Simulation summary

compound  theory  remark  dissociation energy at 0 K [eV]
gas-phase dissociation TiCp2Me2 → TiCp2Me + CH3  PBE0-D3(BJ)//ωB97X-D3(BJ)  not checked against measurements  1.63